Calculated properties

| crystal | space group | method | lowest zone-center optical phonon frequency (negative if imaginary) [cm^-1] |
|---|---|---|---|
| AuHg2GaTe4 | I-42m | MACE-MPA-0 (machine-learned potential) | 21.22 |